O vacancy near the amorphous ZrO2/amorphous Al2O3 interface (layer: amorphous Al2O3, distance from interface 2: 1.1 Å, bonded atoms: 2 Al + 1 Zr) was studied in r2SCAN (remark: one site in one model; a metastable level in HSE06; the same calculation in HSE06 missed its lab check), where its +1/0 trap level above the valence band edge of amorphous ZrO2 equals 3.02 eV. Within LAK on r2SCAN geometries, an O atom (bonded to 1 In, 1 Ga and 2 Zn at 1.92 to 2.41 Å) in amorphous In-Ga-Zn-O (In:Ga:Zn = 1:2:1) (quenched, defect-free, sample ID 4) (remark: such values missed their lab check; a learned potential made the glass) is found to have an oxygen-17 quadrupolar coupling C_Q of 1.99 MHz. Within r2SCAN, ZrO2:Al (Pca2₁, 6.25% cation-site substitution, 1.56% of O sites vacant for charge balance) ((111) film, 0% biaxial strain, Zr30Al2O63 SQS cell, single domain, axis 1 = long axis, axis 3 ∥ P (fluorite reference)) (remark: not checked against measurements) is found to have a piezoelectric coefficient e31 of -1.25 C/m², a piezoelectric coefficient e32 of -1.86 C/m², a piezoelectric coefficient e15 of -0.17 C/m² and a piezoelectric coefficient e24 of 1.05 C/m². Within HSE06 on r2SCAN geometries, an O atom (bonded to 2 In, 1 Ga and 1 Zn; 3.10 Å from the defect) at an O vacancy holding one H (charge -1; as H on metal; the missing O was bonded to 1 In, 1 Ga and 2 Zn; nearest metals Zn at 1.7 Å, Ga at 2.0 Å, Zn at 2.3 Å, In at 2.5 Å and Zn at 3.2 Å) in amorphous InGaZnO4 of low density (4.75 g/cm³) (remark: such values missed their lab check; a learned potential made the glass; it may ionize in a larger cell; metals trap two of the electrons, and in HSE06 such forms are almost never as stable as charge +1) is found to have an oxygen-17 quadrupolar coupling C_Q of -2.76 MHz. Within HSE06+rVV10 on r2SCAN+rVV10 geometries, one iron atom on a suspended hexagonal BN single layer containing a double vacancy (remark: not checked against measurements; leaving the opening costs more) is found to have a penetration barrier through the sheet from the landing site of 0.14 eV. ZrO2:Ni (Pca2₁, 6.25% cation-site substitution, 3.12% of O sites vacant for charge balance) (zero stress, one Zr30Ni2O62 special quasirandom structure (SQS)) was studied in r2SCAN, where its mean static dielectric constant at fixed strain equals 26.9, its ε_aa(0) at fixed strain, a being the long axis equals 21.2, its static relative permittivity ε_r along the b axis at constant strain equals 26.8 and its low-frequency dielectric constant along [001], the polar axis, at constant strain equals 32.8. adsorption of NH2 on Ta-terminated θ-TaN(0001) (bare) (undissociated, 1.12 molecules/nm²) was studied in RPBE (remark: the same calculation in r2SCAN+rVV10 missed its lab check; the surface is metastable, as it has a lower form; at best metastable, as a reacted form is lower in r2SCAN+rVV10), where its adsorption energy (negative if bound) equals -3.78 eV. Within r2SCAN on r2SCAN+rVV10 geometries, an N atom (in C6H16HfN2; bonded to 2 C and Hf; one of 2 alike) of the adsorbed product of the step O-H* + O-Hf(NEtMe)3* → (O)2Hf(NEtMe)2* + HNEtMe (earlier: Hf(NEtMe)4 binds at O-H and loses NEtMe as HNEtMe) on hydroxylated (0001) surface of hexagonal La2O3 with 10.0 OH groups per nm² (surface concentration Γ = 0.83 nm⁻²) (remark: one of several forms of this termination; the surface is metastable, as it has a lower form; the product may have lower forms) is found to have a ground-state Bader charge of N of -1.29 e.